{"compound": "a-InGaZnO4", "system": "In atom (bonded to 5 O; 3.30 Å from the defect) at an O vacancy holding one H (charge +1; as H on metal; the missing O was bonded to 1 Ga and 2 Zn; nearest metals Zn at 1.9 Å, Zn at 2.1 Å, Ga at 2.1 Å, Zn at 2.8 Å and In at 3.3 Å)", "method": "LAK on r²SCAN geometries", "remark": "such values missed their lab check, which had only other elements; a learned potential made the glass; includes a lasting rearrangement of the glass", "nuclear quadrupole interaction constant C_Q(¹¹⁵In) [MHz]": -229}
{"compound": "an isolated pair of neutral Cl and Ag atoms", "system": "lowest electronic state found, head-on collision, by centre-of-mass energy", "method": "scalar-relativistic ωB97M-V", "remark": "not checked against measurements", "r_min at 1 eV [Å]": 1.731, "r_min at 3 eV [Å]": 1.659, "r_min at 10 eV [Å]": 1.502, "r_min at 30 eV [Å]": 1.288, "r_min at 100 eV [Å]": 1.022, "r_min at 300 eV [Å]": 0.800}
{"compound": "H/Cu(111) with 9.1 H atoms nm⁻² adsorbed on the originally clean surface", "system": "removal of one surface atom as Cu(g), 0.66 nm² surface cell", "method": "rev-vdW-DF2//r²SCAN+rVV10", "remark": "not checked against measurements; an upper bound", "energy cost of removal at the easiest site found, with any ligands abstracted from the surface [eV]": 4.49}
{"compound": "otherwise pristine Si(001)-2×1 surface except for one Ge atom located just underneath the site", "system": "reaction SiH2Cl* → SiH2* + Cl* (decomposition of an adsorbed fragment; the group's Cl moves to a surface Si atom that is three or more bonds from its site, and its Si atom bonds to a surface Si atom that is two bonds from its site) at the two atoms of one dimer (Si-SiH2Cl and Si-Cl), 2.36 nm² surface cell", "method": "HSE06-D3(BJ)//r²SCAN+rVV10", "remark": "not checked against measurements", "reaction energy for forming the product at the most favourable site found [eV]": -0.86}
{"compound": "amorphous indium zinc oxide (In:Zn = 1:5 in atomic ratio) with interstitial oxygen", "system": "at a site where it rests at charge 0 as a peroxide ion, with O bonded to In at 2.16 Å, In at 2.21 Å, and O bonded to Zn at 1.97 Å, Zn at 2.00 Å", "method": "HISS", "remark": "a learned potential made the glass; not checked against measurements, and a related check on crystals missed; one site in one model", "(−2/0) level's depth below the conduction band minimum [eV]": 1.20, "(−2/0) level relative to the valence band maximum [eV]": 1.66}
{"compound": "P2Pt5", "space_group": "C2/c", "system": "relaxed using the r2SCAN functional, b the shortest axis and a the longest", "method": "r²SCAN+SOC + Boltzmann transport with a constant relaxation time", "remark": "the same calculation in r2SCAN missed its lab check on Hall coefficients for a constant mean free path; a component's sign depends on the scattering that is assumed", "orientation-averaged normal Hall coefficient at 295 K (low field, negative for n-type conduction) [×10⁻¹⁰ m³/C]": 3.41}
{"compound": "P21/c monoclinic phase of HfO2 with B dopants at 12.5% of cation sites and charge-neutralizing O vacancies at 3.12% of sites", "system": "no applied stress, one SQS realization with cell contents Hf28B4O62", "method": "r²SCAN+rVV10", "remark": "not checked against measurements", "Hill-averaged bulk modulus [GPa]": 190, "shear modulus G (VRH) [GPa]": 88}
{"compound": "β-Si3N4", "space_group": "P63/m", "system": "Ge on Si's site next to P on Si's site, charge -1, atom: P with 3 N at 1.73 to 1.77 Å, part of the defect", "method": "PBEsol ΔSCF on r²SCAN geometries", "remark": "such values missed their lab check, which had only other elements", "P 2p BE shift referenced to the phosphorus-on-silicon defect with charge +1 [eV]": -3.22}